Calculated properties

| formula | symmetry | method | remark | result |
|---|---|---|---|---|
| Ba1 O8 P2 Pd1 | R-3, #148 | DFT (r2SCAN) | - | elastic stiffness C15 3.9 GPa |
| B2 Ir5 Mg2 Pt1 | P4/mbm, #127 | DFT (r2SCAN) | - | ε″ (interband, 3 eV) 13; ε″ (interband, 5 eV) 8.6 |
| Sr3Rh2Zn | R-3c | DFT (r2SCAN) | - | Rh 4d electron count per atom (filled states) 9.0; band center ε_4d − EF of occupied Rh states -1.68 eV; Zn 3d electron count per atom (filled states) 10; band center ε_3d − EF of occupied Zn states -7.17 eV |
| Mn1 Ni1 Si2 Y1 | I-4m2, #119 | DFT (r2SCAN) | - | calculated band gap 0.0 eV |
| Cd1 Gd1 Rb1 S3 | Cmcm, #63 | r²SCAN+rVV10 | - | energy above hull (E_hull) 40 meV atom⁻¹; cohesive energy Ec 4.26 eV/atom; density 4.62 g cm⁻³ |
| Ca1 Ge1 La1 | P-62m, #189 | DFT (r2SCAN) | - | dNN(Ca–Ge) 3.06 Å; dNN(La–Ge) 3.23 Å |
| B2 Co1 Cr1 O6 | R-3, #148 | r²SCAN+U | - | average atomic basin volume of cobalt from Bader analysis 7.2 Å3; average atomic basin volume of chromium from Bader analysis 7.6 Å3; average atomic basin volume of boron from Bader analysis 1.4 Å3; average atomic basin volume of oxygen from Bader analysis 10.9 Å3 |
| Mn2 O5 P1 | P-1, #2 | r²SCAN+U shifted to the HSE06 gap | - | calculated absorption onset energy minus bandgap 0.15 eV; threshold energy for direct absorption of 10 per micrometer 2.39 eV; α_dir(589 nm) 0.00 per μm; η_max of an ideal 0.5 μm thick solar cell (direct transitions only) 13.4 % |
| Pd1 S1 Sb1 | Pca2_1, #29 | DFT (r2SCAN) | - | unscreened intraband plasma energy 3.04 eV; smallest eigenvalue of the unscreened plasma frequency tensor 2.65 eV; lowest plasmon energy 18.24 eV; absorptance averaged over the solar spectrum in the opaque limit 51 %; daylight transmission at 10 nm thickness 28 %; spectral width of the indefinite-permittivity range 0.00 eV |
| Cl6 Cs4 V1 | P4/mnc, #128 | r²SCAN+U+rVV10 | - | average atomic basin volume of cesium from Bader analysis 37.9 Å3; average atomic basin volume of vanadium from Bader analysis 11.9 Å3; average atomic basin volume of chlorine from Bader analysis 34.1 Å3 |
| C14H10BrMnN2O3S | P-1, #2 | r²SCAN+rVV10 shifted to the HSE06 gap | - | long-wavelength limit of the optical refractive index n∞ 1.92; ε_inf 3.70; 589 nm refractive index 2.01; long-wavelength Δn 0.331; Δn at 589 nm 0.408; Abbe number Vd 12 |
| Ta3Ru | Immm | DFT (r2SCAN) | - | ε″ (interband, 0.5 eV) 55; ε″ (interband, 0.75 eV) 55; ε″ (interband, 1 eV) 46; ε″ (interband, 1.25 eV) 40; ε″ (interband, 1.5 eV) 38; ε″ (interband, 2 eV) 31 |
| Mg14ZnSi | P-6m2 | DFT (r2SCAN) | - | spectral width of the indefinite-permittivity range 0.00 eV; ⟨ε2^inter⟩ (800–2500 nm) 83 |
| Zr6AlSn | P4/mmm | DFT (r2SCAN) | - | Sn 5p electron count per atom (filled states) 3.1; band center ε_5p − EF of occupied Sn states -3.02 eV |
| Sr2AuSi2 | C2/m | DFT (r2SCAN) | - | bare plasma frequency ωpl 2.45 eV; Fermi velocity vF (rms) 3.71 ×10⁵ m/s; figure of merit ρ0λ 33.5 ×10⁻¹⁶ Ω m²; minimum plasma frequency 1.51 eV; maximum plasma frequency 3.34 eV; ρλ along the most favorable axis 20.1 ×10⁻¹⁶ Ω m² |
| Cl1 H1 In1 | I4/mmm, #139 | r²SCAN+rVV10 | - | ΔEf -0.6 eV/atom |
| YRhBi2 | I4/mmm | r²SCAN+rVV10 | - | absolute local spin moment on Rh including SOC 0.45 μ_B; net spin moment with SOC 0.49 μB per formula unit |
| Nb1 O4 Ti1 | P-1, #2 | r²SCAN+U | - | elastic stiffness C11 279 GPa; elastic stiffness C12 159 GPa; elastic stiffness C13 162 GPa; elastic stiffness C22 311 GPa; elastic stiffness C23 128 GPa; elastic stiffness C33 290 GPa |
| Au2 Ga3 Mg4 | P-1, #2 | DFT (r2SCAN) | - | mean atoms-in-molecules (AIM) charge on Mg 1.55 e; mean atoms-in-molecules (AIM) charge on Au -2.03 e; mean atoms-in-molecules (AIM) charge on Ga -0.72 e |
| In3 Mg1 Sn2 | Cmmm, #65 | DFT (r2SCAN) | - | 450 nm reflectance 87 %; 550 nm reflectance 86 %; 633 nm reflectance 87 %; 650 nm reflectance 87 % |
| Cs2 Mn1 Te3 | Cmcm, #63 | r²SCAN+rVV10 | - | mean atomic volume 41 Å³/atom |
| Lu3C2H | Immm | DFT (r2SCAN) | - | absorptance averaged over the solar spectrum in the opaque limit 64 %; daylight transmission at 10 nm thickness 43 %; spectral width of the indefinite-permittivity range 0.00 eV; ⟨ε2^inter⟩ (800–2500 nm) 9.4 |
| C14H9ClN2 | P21 | r²SCAN+rVV10 | - | m*h,b 2.9 m₀; effective mass of holes at 14° to the bc-plane normal 6.5 m₀; hole effective mass at 14° from the c axis 40 m₀ |
| Ni5PtSn2 | I4/mmm | DFT (r2SCAN) | metallic, and in good metals electrons carry most of the heat | Pugh's ratio B/G 2.22; longitudinal sound velocity vL 5.21 km/s; transverse sound velocity 2.77 km/s; Debye velocity 3.09 km/s; ΘD 388 K; minimum lattice thermal conductivity 1.1 W/m-K |
| As2 Ca2 Pt1 | C2/m, #12 | DFT (r2SCAN) | - | ε″ (interband, 0.5 eV) 7.4; ε″ (interband, 0.75 eV) 11; ε″ (interband, 1 eV) 12; ε″ (interband, 1.25 eV) 13; ε″ (interband, 1.5 eV) 12; ε″ (interband, 2 eV) 12 |
| S10 Ta4 Ti1 | R3m, #160 | r²SCAN+rVV10 | - | bare plasma frequency ωpl 2.05 eV; Fermi velocity vF (rms) 2.41 ×10⁵ m/s; figure of merit ρ0λ 32.7 ×10⁻¹⁶ Ω m²; minimum plasma frequency 0.17 eV; maximum plasma frequency 2.51 eV; ρλ along the most favorable axis 21.8 ×10⁻¹⁶ Ω m² |
| C6H17Cl3GeO2P2 | P-1, #2 | r²SCAN+rVV10 | - | average atomic basin volume of germanium from Bader analysis 21.3 Å3; average atomic basin volume of hydrogen from Bader analysis 6.0 Å3; average atomic basin volume of carbon from Bader analysis 12.3 Å3; average atomic basin volume of phosphorus from Bader analysis 5.0 Å3; average atomic basin volume of oxygen from Bader analysis 18.6 Å3; average atomic basin volume of chlorine from Bader analysis 34.1 Å3 |
| Mg10Si3O14(OH)4 | Pnnm | r²SCAN + SOC | - | VB spin splitting 0.00 meV; coefficient α of the SOC-induced valence-band spin splitting 0.00 eV Å; conduction-band spin splitting Δc 0.00 meV; conduction-band spin-splitting coefficient α 0.00 eV Å |
| F2 O4 Pb2 S1 | C2/c, #15 | r²SCAN shifted to the HSE06 gap | - | threshold energy for direct absorption of 1 per micrometer 5.19 eV; calculated absorption onset energy minus bandgap 0.14 eV; threshold energy for direct absorption of 10 per micrometer 5.75 eV; α_dir(589 nm) 0.00 per μm; η_max of an ideal 0.5 μm thick solar cell (direct transitions only) 0.0 % |
| Ga6 Nb1 Zr1 | P4/mmm, #123 | DFT (r2SCAN) | - | real relative permittivity (n² − k²) at 633 nm 18; Im(ε) at 633 nm 22 |
| Se8 Ta4 Ti1 | P6_3/mmc, #194 | DFT (r2SCAN) | - | electronic density of states at the Fermi level N(EF) 0.34 per eV per atom |
| Ti2FeRh | P4/mmm | DFT (r2SCAN) | - | dNN(Ti–Fe) 2.64 Å; dNN(Ti–Rh) 2.64 Å |